Calculated properties

Calculations on Ca5Au4Ga (space group P4/mmm) with DFT-HSE06 (remark: doubtful) yield a DOS near E_F (about ±0.2 eV) of 0.464 states/eV per atom.